First-principles data

* lithium fluoride (LiF): DFT-HSE06 lattice parameter along the a axis 4.010 angstrom; vs experiment: a = 4.02 Å